Simulation summary

- SiGeN2O (No. 9): revPBE+D3(BJ) (remark: doubtful: it includes the strain energy of another functional's geometry) enthalpy of mixing ΔH_mix from the Cmc21 end members Ge2N2O and Si2N2O 2.318 meV/atom
- Si3GeN4O2 (No. 1): MACE-MPA-0+D3(BJ) (machine-learned potential) enthalpy of mixing ΔH_mix from the Cmc21 end members Ge2N2O and Si2N2O 2.365 meV/atom